{"formula": "tetragonal Co5Fe4", "sg": "I4/mmm", "xc": "r²SCAN", "compression modulus [GPa]": 202}
{"formula": "orthorhombic Cu4La3Si4", "sg": "Immm", "xc": "r²SCAN", "compression modulus [GPa]": 97}
{"formula": "wolframite InO4Ta", "xc": "r²SCAN", "compression modulus [GPa]": 190, "measured": "bulk modulus = 179 GPa (wolframite)"}
{"formula": "orthorhombic Cd4Se3Te", "sg": "Pmm2", "xc": "r2SCAN+rVV10", "compression modulus [GPa]": 51}